{"formula": "ScMnBe", "sg": "No. 74", "xc": "r2SCAN", "formation energy from the elements [eV atom⁻¹]": -0.1}
{"formula": "CsAuS3", "sg": "No. 14", "xc": "r2SCAN+rVV10", "formation energy from the elements [eV atom⁻¹]": -0.6}
{"formula": "W6Ni3Si4", "sg": "No. 12", "xc": "r2SCAN", "formation energy from the elements [eV atom⁻¹]": -0.3}
{"formula": "TlFeSbBr6", "sg": "No. 2", "xc": "r2SCAN+rVV10", "formation energy from the elements [eV atom⁻¹]": -0.7}
{"formula": "MnCo4GaAl4", "sg": "No. 166", "xc": "r2SCAN", "formation energy from the elements [eV atom⁻¹]": -0.4}
{"formula": "Au2InBSe4", "sg": "C2/c", "xc": "r2SCAN+rVV10", "formation energy from the elements [eV atom⁻¹]": -0.2}
{"formula": "Mn2FeOF5", "sg": "No. 8", "xc": "r2SCAN+rVV10", "formation energy from the elements [eV atom⁻¹]": -2.6}
{"formula": "Cd3SeS2I4", "sg": "Pm", "xc": "HSE06", "formation energy from the elements [eV atom⁻¹]": -0.5}
{"formula": "Rb3AgO2", "sg": "Ibam", "xc": "r2SCAN", "formation energy from the elements [eV atom⁻¹]": -1.0}
{"formula": "calcite-type vanadium(III) borate", "xc": "HSE06", "formation energy from the elements [eV atom⁻¹]": -2.7}
{"formula": "GdZrIr4", "sg": "F-43m", "xc": "r2SCAN", "formation energy from the elements [eV atom⁻¹]": -0.8}
{"formula": "KCeS2", "sg": "R-3m", "xc": "r2SCAN", "formation energy from the elements [eV atom⁻¹]": -2.2}
{"formula": "SrSiF6", "sg": "Fm-3m", "xc": "r2SCAN0", "formation energy from the elements [eV atom⁻¹]": -3.9}
{"formula": "Mg3Fe3O8", "sg": "No. 166", "xc": "r2SCAN", "formation energy from the elements [eV atom⁻¹]": -2.2}
{"formula": "Li10Be2O7", "sg": "P-1", "xc": "PBE", "formation energy from the elements [eV atom⁻¹]": -2.0}
{"formula": "FeCr3S6", "sg": "No. 11", "xc": "r2SCAN", "formation energy from the elements [eV atom⁻¹]": -0.9}
{"formula": "MnRuBr6", "sg": "No. 146", "xc": "r2SCAN+U+rVV10", "formation energy from the elements [eV atom⁻¹]": -0.7}
{"formula": "LiYP2Se6", "sg": "No. 163", "xc": "HSEsol", "formation energy from the elements [eV atom⁻¹]": -0.9}
{"formula": "Cs2AgMoCl6", "sg": "No. 225", "xc": "PBE", "formation energy from the elements [eV atom⁻¹]": -1.3}
{"formula": "barium monoferrite (BaFe2O4)", "sg": "No. 4", "xc": "r2SCAN+U", "formation energy from the elements [eV atom⁻¹]": -2.1}
{"formula": "LiFeP", "sg": "P4/nmm", "xc": "r2SCAN+rVV10", "formation energy from the elements [eV atom⁻¹]": -0.6}
{"formula": "tetragonal BiOCl", "sg": "P4/nmm", "expt.": "formation enthalpy = -87.3 kcal/mol (298 K)", "xc": "r2SCAN", "formation energy from the elements [eV atom⁻¹]": -1.4}
{"formula": "Pr2Mo4O15", "sg": "P-1", "xc": "r2SCAN+rVV10", "formation energy from the elements [eV atom⁻¹]": -2.6}
{"formula": "ScVO(BO3)", "sg": "No. 62", "xc": "r2SCAN", "formation energy from the elements [eV atom⁻¹]": -3.0}
{"formula": "Sr2CrRuO6", "sg": "Fm-3m", "xc": "r2SCAN+U", "formation energy from the elements [eV atom⁻¹]": -2.5}
{"formula": "BiAl2I7", "sg": "P21/m", "xc": "r2SCAN+D4", "formation energy from the elements [eV atom⁻¹]": -0.6}
{"formula": "La2ZrO5", "sg": "No. 11", "xc": "PBE", "formation energy from the elements [eV atom⁻¹]": -3.5}
{"formula": "Li2Ni3RuO8", "sg": "No. 1", "xc": "r2SCAN+U", "formation energy from the elements [eV atom⁻¹]": -1.2}
{"formula": "Cs2WS4", "sg": "Pmn21", "xc": "r2SCAN+rVV10", "formation energy from the elements [eV atom⁻¹]": -1.2}
{"formula": "rock-salt LuTe", "sg": "Fm-3m", "xc": "r2SCAN+rVV10", "formation energy from the elements [eV atom⁻¹]": -1.3}
{"formula": "AgInOCl2", "sg": "Cmcm", "xc": "r2SCAN+rVV10", "formation energy from the elements [eV atom⁻¹]": -1.3}
{"formula": "Sc2OTe2", "sg": "No. 139", "xc": "r2SCAN+rVV10", "formation energy from the elements [eV atom⁻¹]": -2.1}